Task: estimate the HSE06 hybrid DFT result for a neutral missing carbon atom (Va_C) (site 2 of 3) in V₂Ti₃C₅ in C2/m (30-atom simulation cell).
Answer: density of states within about 0.4 eV of the Fermi level 0.232 states/eV per atom